Within r2SCAN ΔSCF on r2SCAN+rVV10 geometries, an O atom (bonded to H and C, and to W of the surface) of intact adsorbed EtOH on bare W(110) surface (at a coverage of 0.88/nm²) (remark: not checked against measurements) is found to have a core-level O 1s binding-energy shift (relative to O bonded to H and C in gaseous EtOH, after adding the adsorbate-free surface's work function) of -0.30 eV, an initial-state part of the O 1s shift (relative to O bonded to H and C in gaseous EtOH, after adding the adsorbate-free surface's work function) of 3.03 eV and a final-state (screening) part of the O 1s shift (relative to O bonded to H and C in gaseous EtOH, after adding the adsorbate-free surface's work function) of -3.33 eV.
Within ωB97M-V/SMD//B3LYP-D4, the second transition state in the aqueous oxidation of the Si-Si bond of Si(OH)3-SiH3 (a cluster model of silicon) by HO2⁻ (6 further explicit waters, etchant at 1 mol/L, multistep oxidation; at this point: Si-O forms, Si-Si breaks, O-O breaks and H transfer) is found to have a WBI of the Si–Si bond to the leaving group of 0.63, an IAO-derived charge of the silicon center of 1.63 e and a net atomic charge of the leaving Si from IAO population analysis of 0.27 e.
One impact of a neutral 50 eV Ar atom on Si(100)-(2×1), with one Cl on each dimer atom (incident at 75° from the normal, on a line that passes 1.52 Å from Cl 1.9 Å above the top and 0.90 Å from Cl 1.9 Å above the top, slab at 0 K, depths below the host's highest atom, negative above it) was studied in r2SCAN molecular dynamics (remark: one trajectory, not a mean), where its potential energy gained by the system at time 25.9 fs equals 0.25 eV, its potential energy gained by the system at time 30.1 fs equals 0.28 eV, its potential energy gained by the system at time 51.1 fs equals 1.70 eV, its potential energy gained by the system at time 58 fs equals 6.02 eV, its potential energy gained by the system at time 68.8 fs equals 2.53 eV and its potential energy gained by the system at time 96.5 fs equals 3.80 eV.
Within RPBE//rev-vdW-DF2, the reaction SiH3N(CH3)2* → N(CH3)2* + SiH3* on Si-terminated IrSi(011) (axes b < a < c) precovered with 3.8 PF3 per nm² (surface cell area 1.57 nm²) (remark: only an estimate, as no saddle converged) is found to have an apparent activation energy relative to the gas-phase reactant of 2.04 eV.
Within transition-state theory on HSE06-D3(BJ)//r2SCAN+rVV10, the reaction SiH3CH3(g) → SiH2CH3* + H* (dissociative adsorption; SiH2CH3 goes to the Si atom and H to the Ga atom) at the two atoms of one dimer (bare Si and bare Ga) on clean Si(001)-2×1 (2.36 nm² cell) (remark: r2SCAN+rVV10 missed its lab check on barriers; a lower path may exist) is found to have a log10 k_ads→TS (k in s⁻¹) at 800 °C of 9.1 and a log10 k_ads→TS (k in s⁻¹) at 1000 °C of 9.6.
Within rev-vdW-DF2//r2SCAN+rVV10, the reaction SiMe3(NMe2) → SiMe3* + NMe2* (SiMe3(NMe2) = (dimethylamino)trimethylsilane) on amorphous InGaZnO4 with 6.9 OH per nm² (1.16 nm² cell) (remark: r2SCAN+rVV10 missed its lab check on barriers; a lower path may exist; one patch of a glass that a learned potential made; the slab has a lower form) is found to have a ΔE‡ (from the adsorbed state) of 0.82 eV and an energy of the transition state with respect to the separated reactants of -0.06 eV.
Within ωB97M-V/SMD//B3LYP-D4 with no outer waters, the aqueous [Ru(C₂H₇NO)(H₂O)₄]³⁺ ion (octahedral, doublet, ligand bound by 1 alcohol OH and 1 amine N, protonated at coordinated alcohol O; ligand, in any protonation state: ethanolamine) is found to have an energy of the highest occupied molecular orbital of -10.601 eV, a LUMO energy (may be a diffuse state) of -1.654 eV, a continuum-model energy of solvation of -1884.0 kJ/mol and a molecular dipole moment referenced to the center of mass of 2.96 D.
bare RuAl(110) was studied in rev-vdW-DF2, where its WF equals 4.9 eV.
cyclic surface species [CH(SiCl₂)CHCHCHCH] on the Si termination of Mo₃Si(110) was studied in r2SCAN+rVV10//rev-vdW-DF2 (remark: the same calculation in rev-vdW-DF2 missed its lab check), where its formation energy referenced to gas-phase HCl, SiH₄, CH₄ and H₂ equals 2.82 eV.
Within ωB97M-V/SMD//B3LYP-D4, the second intermediate in the aqueous cleavage of the Si-Si bond of SiH2F-SiH3 (a cluster model of silicon) by HF2⁻ (3 further explicit waters, etchant at 1 mol/L, associative path; at this point: with the bond broken and a new group on the center) is found to have a WBI of the Si–Si bond to the leaving group of 0.04, an IAO-derived charge of the silicon center of 1.49 e and a net atomic charge of the leaving Si from IAO population analysis of -0.29 e.
gaseous Ta(iPr)F4 (name: tetrafluoro(isopropyl)tantalum) was studied in ωB97X-D3(BJ), where its distance between the central Ta atom and a coordinating C atom equals 2.126 angstrom, its center-to-ligand d_min(Ta–F) equals 1.869 angstrom, its center-to-ligand d_max(Ta–F) equals 1.887 angstrom, its smallest angle subtended at tantalum by its carbon and fluorine neighbours equals 90 °, its largest angle subtended at Ta by C and F equals 114 ° and its minimum F-Ta-F angle equals 89 °.
Within transition-state theory on r2SCAN+rVV10, the reaction N-H* + Ti(NMe2)4 → N-Ti(NMe2)3* + HNMe2 (Ti(NMe2)4 = tetrakis(dimethylamido)titanium) at a full inhibitor layer of acetic acid (bound by AcOH + NH2* → C2H3O2* + NH3; 4.3 per nm²), less one molecule per cell, on NH₂/NH-terminated amorphous Si₃N₄ (4.3 NH₂/nm², 4.3 NH/nm²) (10 Pa gas pressure, 1.16 nm² cell) (remark: not checked against measurements; from a constrained structure, not a true saddle; its edge-sharing tetrahedra may be unusually reactive; one patch of a glass that a learned potential made; the slab has a lower form; with estimated vibrations) is found to have a common logarithm of the net per-site reaction rate in s⁻¹ at 150 °C, competition from other reactions ignored of -5.1, a common logarithm of the net per-site reaction rate in s⁻¹ at 250 °C, competition from other reactions ignored of -4.9 and a common logarithm of the net per-site reaction rate in s⁻¹ at 350 °C, competition from other reactions ignored of -4.7.
Within RPBE//rev-vdW-DF2, the surface reaction CH₃CH₂CH₂CH₃_ads → CH₃CH₂CH₂CH₂_ads + H_ads on single-crystal Ru(101̄1) is found to have an apparent activation energy relative to the gas-phase reactant of 1.01 eV.
Within rev-vdW-DF2, the reaction Pt(CH2CHCH2)* → Pt(CH2CHCH)* + H* on Pt(111) (remark: this method puts whole depositions too far uphill) is found to have a ΔrE for separately adsorbed species of 0.24 eV.
Within r2SCAN meta-GGA, a Zn atom (bonded to 4 O at 1.99 to 2.09 Å) in amorphous mixed oxide of indium, gallium and zinc in the atomic proportions 4:2:3 (defect-free quenched configuration #2) (remark: such values missed their lab check; a learned potential made the glass) is found to have a ⁶⁷Zn NQCC (C_Q) of 21.3 MHz and an asymmetry parameter η of the electric field gradient tensor of 0.17.
The etch step (*NH)SiF3 + HF(g) + H2O(g) → *NH2 + H2O(g) + SiF4(g) (HF breaking the last Si-N back bond, with H2O as the proton's relay) on hydroxylated α-cristobalite SiO₂(101) (4.9 OH/nm², single silanols) (1.63 nm² surface cell) was studied in HSE06-D3(BJ)//r2SCAN+rVV10 with a ωB97M-V cluster correction (remark: not checked against measurements), where its E(slab with both reactants co-adsorbed) − E(slab) − ΣE(isolated molecules) equals -1.22 eV, its ΔE (separated reactants → separated products) equals -0.58 eV, its final-state energy relative to the separated reactants (products still adsorbed) equals -1.32 eV and its energy to remove the two co-adsorbed product molecules to the gas phase equals 0.73 eV.